Simulation summary

At the r²SCAN on r²SCAN+rVV10 geometries level, an In atom (in C2H6InO3; bonded to 2 C, and to 2 O of the surface) of the adsorbed product of the step O-InMe2* + O3 → O-InMe(CH2-OOOH)* (earlier: InMe3 binds at O-H and loses Me as CH4) on surface-hydroxylated bixbyite-structured In$_{2}$O$_{3}$(111) bearing 3.4 bridge-bonded OH per nm² (at a coverage of 0.56/nm²) (remark: the product may have lower forms) shows a Bader charge of In (ground state) of 1.44 e, a Bader charge of In (with the core hole, counting its charge) of 1.81 e and an adsorbate's gain of Bader electrons with the core hole (which overstates the charge transfer) of 0.25.

At the r²SCAN on r²SCAN+rVV10 geometries level, an In atom (in CH3In; bonded to C, and to C and Si of the surface) of reacted InMe3 (split into CH3In (on C and Si), CH3 (on Si) and CH3 (on C)) on clean (11$\bar{2}$0) surface of the 4H polytype of SiC (at a coverage of 0.93/nm²) (remark: other products may be lower) shows a Bader charge of In (ground state) of 0.88 e, a Bader charge of In (with the core hole, counting its charge) of 1.04 e and an adsorbate's gain of Bader electrons with the core hole (which overstates the charge transfer) of 0.62.

According to r²SCAN, Ag on Cd's site next to In on Cd's site in zinc-blende CdTe (F-43m) (charge 0, atom: In with 4 Te at 2.80 to 2.84 Å, part of the defect) has a Bader charge of In (ground state) of 0.82 e.

At the r²SCAN level, vacancy-mediated In diffusion in MoP (P$\bar{6}$m2) (substituting for Mo, as a complex with a vacant Mo site) (remark: a structure wasn't relaxed in its final electronic state) shows a Bader charge of In (in the lowest state) of 0.98 e, a magnetic moment of In (in the lowest state) of 0 μB, a relaxation volume (in the lowest state) of 7.9 Å³, a shortest In-P distance (in the lowest state) of 2.58 Å and a shortest In-Mo distance (in the lowest state) of 3.14 Å.